Computed values

formula, symmetry, system, theory, average nearest-neighbor distance [Å], slab thickness between the outermost nuclei [Å], minimum interatomic distance [Å]
AlAs₂Ga₃P₂, "Cm, No. 8", "(010) facet, t_film = 3.9 Å", DFT (r2SCAN), 2.318, 2.591, 2.278
Na4SbVAs4, I222, "(010) surface, 7.0 Å film", DFT-PBE, 2.635, 7.627, 2.286
As₅GaIn₄, "R3m, No. 160", "(112̄0) facet, t_film = 8.5 Å", DFT-PBEsol, 2.567, 7.081, 2.430
MgTlY, "P6̄2m, No. 189", "(101̄0) facet, t_film = 6.5 Å", DFT-PBE, 2.989, 5.019, 2.917